Calculated properties

1. TaIr3O8 (Cmmm), -2.25% uniaxial strain along [001]: SevenNet-l3i5 (machine-learned potential) strain energy per atom 4.757 meV/atom, σ_uniaxial (tensile > 0) -5.712 GPa
2. monoclinic In₂GeSiO₇ (Cm), biaxially strained by +3% in the (001) plane: r²SCAN strain energy per atom 11.99 meV/atom, mean in-plane stress (negative in compression) 5.355 GPa
3. orthorhombic ordered AlP₀.₂₅As₀.₇₅ (Pmm2), biaxially strained by -2.4% in the (001) plane, cell otherwise fixed: SevenNet-l3i5 (machine-learned potential) strain energy per atom 13.98 meV/atom, mean in-plane stress (negative in compression) -4.373 GPa
4. TiBiFe2O6 (R3), -1.5% uniaxial strain along [11-20]: PET-OMat-S (machine-learned potential) strain energy per atom 1.249 meV/atom, σ_uniaxial (tensile > 0) -2.210 GPa
5. epsilon-Cu3Sn (Pmmn), +1.2% biaxial strain in the (001) plane: SevenNet-l3i5 (machine-learned potential) strain energy per atom 1.167 meV/atom, mean in-plane stress (negative in compression) 1.049 GPa
6. tetragonal BaCaTi₂O₆ (P4/mmm), uniaxially strained by +2.25% along [100]: rigid-ion Morse (force field) strain energy per atom 2.733 meV/atom, σ_uniaxial (tensile > 0) 3.136 GPa
7. monoclinic CoGe (C2/m), +2.4% biaxial strain in the (001) plane: PET-MAD-S 1.6 (machine-learned potential) strain energy per atom 13.08 meV/atom, mean in-plane stress (negative in compression) 6.366 GPa
8. BiFe2AlO6 (R3), -0.8% biaxial strain in the (0001) plane: PET-OMat-S (machine-learned potential) strain energy per atom 1.506 meV/atom, mean in-plane stress (negative in compression) -2.651 GPa
9. trigonal AlNO₄ (P3₁21), [0001], [11̄00] shear strain component = +4.5%: PET-MAD-S 1.6 (machine-learned potential) strain energy per atom 3.311 meV/atom, shearing stress 2.284 GPa
10. orthorhombic Ta₃Ge₄Si₂ (C222), +2% strain along the [001] axis, no transverse cell relaxation: PET-MAD-S 1.6 (machine-learned potential) strain energy per atom 6.575 meV/atom, σ_uniaxial (tensile > 0) 6.670 GPa
11. monoclinic Cd₄SSeTe₂ (Pm), biaxially strained by +1.2% in the (001) plane: optB88-vdW strain energy per atom 1.584 meV/atom, mean in-plane stress (negative in compression) 0.679 GPa
12. Ba2H3NO6 (P-62m), +3.6% biaxial strain in the (0001) plane, other dimensions held: SevenNet-0 (machine-learned potential) strain energy per atom 11.04 meV/atom, mean in-plane stress (negative in compression) 3.215 GPa
13. antiperovskite Cr₃PtN, biaxially strained by +3.6% in the (111) plane: PBEsol (remark: doubtful) strain energy per atom 42.50 meV/atom, mean in-plane stress (negative in compression) 16.37 GPa
14. CrO3 (Ama2), +1.6% biaxial strain in the (010) plane, other dimensions held: PET-MAD-S 1.6+D3(BJ) (machine-learned potential) strain energy per atom 1.527 meV/atom, mean in-plane stress (negative in compression) 1.039 GPa
15. rutile SnO2 (P42/mnm), +2% biaxial strain in the (110) plane, other dimensions held: LDA strain energy per atom 15.20 meV/atom, mean in-plane stress (negative in compression) 9.873 GPa
16. WSSe, 2D sheet, biaxially strained in plane by +1.6%: Stillinger-Weber (force field) strain energy per atom 7.026 meV/atom, average in-plane stress (tensile positive) 2.274 N/m
17. monoclinic W₃GeSi₅ (Cm), biaxially strained by +3.6% in the (001) plane: PET-OMAD-S (machine-learned potential) strain energy per atom 46.82 meV/atom, mean in-plane stress (negative in compression) 14.47 GPa
18. calcite calcium carbonate, [11̄00], [0001] shear strain component = +1.5%: r²SCAN strain energy per atom 0.320 meV/atom, shearing stress 0.539 GPa
19. SnSiGe2 (Pmm2), -1% biaxial strain in the (010) plane: PBEsol strain energy per atom 2.352 meV/atom, mean in-plane stress (negative in compression) -1.413 GPa
20. monoclinic Ge₄ScBi₃Te₁₀ (Pm), biaxially strained by +1.5% in the (001) plane: PBEsol (remark: doubtful) strain energy per atom 4.157 meV/atom
21. orthorhombic PdHg₂Zn (Pmm2), biaxially strained by +1.5% in the (001) plane: PET-OMat-S (machine-learned potential) strain energy per atom 1.423 meV/atom, mean in-plane stress (negative in compression) 0.785 GPa
22. monoclinic ordered W₀.₅Mo₀.₅O₃ (P2₁), biaxially strained by +1% in the (001) plane: SevenNet-0 (machine-learned potential) (remark: doubtful) strain energy per atom 1.679 meV/atom, mean in-plane stress (negative in compression) 1.949 GPa
23. zinc-blende CdTe (F-43m), +1.5% biaxial strain in the (001) plane: r2SCAN+D3(BJ) strain energy per atom 1.837 meV/atom, mean in-plane stress (negative in compression) 0.571 GPa
24. rhombohedral Ca₃BN₂Br₃ (R32), biaxially strained by +2% in the (0001) plane: PET-MAD-S 1.6 (machine-learned potential) strain energy per atom 2.726 meV/atom, mean in-plane stress (negative in compression) 0.844 GPa
25. rhombohedral lanthanum aluminate (R3̄c), uniaxially strained by +0.75% along [112̄0]: MACE-MPA-0 (machine-learned potential) strain energy per atom 0.479 meV/atom, σ_uniaxial (tensile > 0) 1.808 GPa
26. monoclinic ordered Ni₂In₁.₅Al₁.₅ (P2/m), +2.4% strain along the [100] axis, no transverse cell relaxation: MACE-MPA-0 (machine-learned potential) strain energy per atom 5.877 meV/atom, σ_uniaxial (tensile > 0) 4.663 GPa
27. trigonal In₅GaPAs₅ (P3m1), biaxially strained by -1.5% in the (0001) plane: PBEsol strain energy per atom 4.823 meV/atom, mean in-plane stress (negative in compression) -1.928 GPa
28. GaIn3N4 (P3m1), +3.6% shear strain between [11-20] and [0001]: GFN1-xTB (tight binding) strain energy per atom 1.747 meV/atom, shearing stress 0.962 GPa
29. tetragonal Ba₂ZrTiO₆ (P4/mmm), biaxially strained by +2% in the (100) plane: rigid-ion Morse (force field) strain energy per atom 11.34 meV/atom, mean in-plane stress (negative in compression) 6.380 GPa
30. tetragonal Ba₂TiSnO₆ (P4/mmm), +3% strain along the [100] axis, no transverse cell relaxation: PET-OMAD-S+D3(BJ) (machine-learned potential) strain energy per atom 10.79 meV/atom, σ_uniaxial (tensile > 0) 8.556 GPa
31. monoclinic In₆P₅As (Pm), biaxially strained by +1% in the (001) plane: GFN1-xTB (tight binding) strain energy per atom 1.669 meV/atom, mean in-plane stress (negative in compression) 1.044 GPa
32. cubic Mo₆NiRh (Pm3̄), biaxially strained by +2% in the (110) plane, cell otherwise fixed: PET-OMAD-S (machine-learned potential) strain energy per atom 19.53 meV/atom, mean in-plane stress (negative in compression) 10.31 GPa